Calculated properties

Q: What does DFT (PBEsol) give for CaFePC [P4/nmm, tetragonal]?
A: The net moment is 0.19 μB per atom.

Q: What does MS0 give for Fe2Co [P-3m1]?
A: The net moment is 2.33 μB per atom.

Task: estimate the hybrid DFT (HSE06) result for holmium(III) arsenate (HoAsO4) [I4_1/amd, tetragonal].
Answer: net moment 0.67 μB per atom

Q: What does r2SCAN+SOC give for CeRh2Sn2 [P4/nmm, tetragonal]?
A: The net moment is 0.19 μB per atom.

Task: estimate the DFT (r2SCAN) result for MnAg4Au4Cu2 [Cm, monoclinic].
Answer: net moment 0.40 μB per atom

Q: What does optPBE-vdW give for Li2RuSnO6 [Pnn2, orthorhombic]?
A: The net moment is 0.20 μB per atom.

Q: What does DFT (r2SCAN) give for FeCoPd2As2 [P-4m2, tetragonal] (remark: doubtful)?
A: The net moment is 0.17 μB per atom.

Q: What does DFT (LDA) give for the (100) surface plane of TiCrN [P4/nmm, tetragonal] (film 7.3 angstroms in thickness)?
A: The net moment is 0.00 μB per atom.

Task: estimate the DFT (PBEsol) result for the (100) surface of PrAgSb2 [P4/nmm] (6.5 Å film).
Answer: net moment 0.52 μB per atom

Q: What does BEEF-vdW give for TaMnPt6 [P4/mmm, tetragonal]?
A: The net moment is 0.60 μB per atom.

Q: What does hybrid DFT (HSE06) give for a (110) film of Co3Pt2Al (~8 Å slab cut parallel to {110} of the tetragonal parent structure, with Cu occupying the outermost Al sites)?
A: The net moment is 1.14 μB per atom.

Q: What does r2SCAN+rVV10 give for Ni3Pt [P6_3/mmc, hexagonal]?
A: The net moment is 0.70 μB per atom.
Experimentally, Ni0.75Pt0.25 (alloy) has a saturation moment per atom of 0.44 μB.

Q: What does HISS give for the (11-20) surface of AuCoO2 [R-3m] (12.9 Å film)?
A: The net moment is 0.22 μB per atom.

Task: estimate the r2SCAN-L result for CoPdNi [C2/m].
Answer: net moment 0.95 μB per atom

Q: What does hybrid DFT (HSE06) give for the (100) surface of MgMnP [P4/nmm] (5.6 Å film)?
A: The net moment is 1.33 μB per atom.

Task: estimate the hybrid DFT (HSE06) result for a sheet of MnPd2O6 [P-31m, trigonal] (2 layers thick).
Answer: net moment 0.33 μB per atom